First-principles data

r2SCAN run on Cu2HgSnSe2S2 (space group Fmm2) finished: phonon contribution to the Helmholtz free energy (T = 50 K) = 27 meV/atom, phonon contribution to the Helmholtz free energy (T = 100 K) = 21 meV/atom, phonon contribution to the Helmholtz free energy (T = 200 K) = -3 meV/atom, phonon contribution to the Helmholtz free energy (T = 298 K) = -39 meV/atom, phonon contribution to the Helmholtz free energy (T = 600 K) = -189 meV/atom, phonon contribution to the Helmholtz free energy (T = 1000 K) = -449 meV/atom
r2SCAN run on BaRhIn2 (space group Cmcm) finished: phonon contribution to the Helmholtz free energy (T = 50 K) = 17 meV/atom, phonon contribution to the Helmholtz free energy (T = 100 K) = 10 meV/atom, phonon contribution to the Helmholtz free energy (T = 200 K) = -20 meV/atom, phonon contribution to the Helmholtz free energy (T = 298 K) = -62 meV/atom, phonon contribution to the Helmholtz free energy (T = 600 K) = -234 meV/atom, phonon contribution to the Helmholtz free energy (T = 1000 K) = -523 meV/atom
r2SCAN run on melanothallite (Cu2OCl2) finished: phonon contribution to the Helmholtz free energy (T = 50 K) = 44 meV/atom, phonon contribution to the Helmholtz free energy (T = 100 K) = 40 meV/atom, phonon contribution to the Helmholtz free energy (T = 200 K) = 24 meV/atom, phonon contribution to the Helmholtz free energy (T = 298 K) = -1 meV/atom, phonon contribution to the Helmholtz free energy (T = 600 K) = -119 meV/atom, phonon contribution to the Helmholtz free energy (T = 1000 K) = -334 meV/atom
r2SCAN+rVV10 run on Al4 S7 Zn1 (space group No. 31) finished: phonon contribution to the Helmholtz free energy (T = 50 K) = 50 meV/atom, phonon contribution to the Helmholtz free energy (T = 100 K) = 48 meV/atom, phonon contribution to the Helmholtz free energy (T = 200 K) = 34 meV/atom, phonon contribution to the Helmholtz free energy (T = 298 K) = 12 meV/atom, phonon contribution to the Helmholtz free energy (T = 600 K) = -94 meV/atom, phonon contribution to the Helmholtz free energy (T = 1000 K) = -293 meV/atom